Calculated properties

With sX-LDA, we obtain for Mg2Pd4Pt2B [I4/mmm] (remark: doubtful: it includes the strain energy of another functional's geometry) an energy of mixing from Mg2Pt6B and Mg2Pd6B in the Fm-3m structure of -16.96 meV/atom. With RPA@r²SCAN, we obtain for Mg₂Pd₅PtB (magnesium palladium platinum boride) [I4mm] an energy of mixing from Mg2Pt6B and Mg2Pd6B in the Fm-3m structure of -4.493 meV/atom.